Computed values

1. In2O3 (indium oxide) (C2/m, no. 12), at p = 15 GPa: MS2 harmonic mean of the directional hole effective masses 1.171 m_e
2. BP (boron phosphide) (P63/mmc, no. 194), -0.75% (0001) biaxial strain: LDA harmonic mean of the directional hole effective masses 0.297 m_e
3. Tl2NbO3F (I4mm): GGA-PBEsol harmonic mean of the directional hole effective masses 0.887 m_e
4. AsCs2PPb2 (R3m, no. 160): r2SCAN+rVV10 harmonic mean of the directional hole effective masses 0.451 m_e
5. C6H14O5 (C2), at 4.5 GPa: LDA harmonic mean of the directional hole effective masses 1.972 m_e
6. Sr2SnZr3O9 (P4/mmm): r²SCAN harmonic mean of the directional hole effective masses 1.645 m_e
7. beta-cristobalite SiO2 (I-42d), +2.4% biaxial strain in the (100) plane, other dimensions held: GGA-PBEsol (remark: doubtful: two programs disagree under PBEsol) harmonic mean of the directional hole effective masses 3.263 m_e
8. GaInSe3TeZn (P1, no. 1): GGA-PBEsol harmonic mean of the directional hole effective masses 0.229 m_e
9. K3Na2AuO2Te (P-4m2), -1% biaxial strain in the (001) plane: r2SCAN+D4 harmonic mean of the directional hole effective masses 1.470 m_e, elastic strain energy 0.981 meV atom⁻¹, mean in-plane stress σ_∥ (positive = tensile) -0.606 GPa
10. BaRb2Se4Sn2 (C2/m, no. 12): SG4 (remark: doubtful) harmonic mean of the directional hole effective masses 0.599 m_e
11. LiMgNaSe4Zr (P2/m, no. 10), uniaxial strain ∥ [100]: -1.5%: GGA-PBEsol harmonic mean of the directional hole effective masses 0.397 m_e, elastic strain energy 1.221 meV atom⁻¹, stress along the uniaxial loading direction (positive for tension) -1.194 GPa
12. TlRbLa2O4 (P-6m2): OFR2 (remark: doubtful) harmonic mean of the directional hole effective masses 1.893 m_e
13. BeMgMn2Te4 (Cm, no. 8): GGA-PBEsol (remark: doubtful) harmonic mean of the directional hole effective masses 0.920 m_e
14. BiInSSe2 (P3m1, no. 156): rev-vdW-DF2 harmonic mean of the directional hole effective masses 0.466 m_e
15. In4GaAlSb6 (Cm): r²SCAN (remark: doubtful: the gap is so narrow that the bands may be inverted) harmonic mean of the directional hole effective masses 0.047 m_e
16. Zr2PtS6 (P-3m1): r2SCAN+rVV10 harmonic mean of the directional hole effective masses 1.055 m_e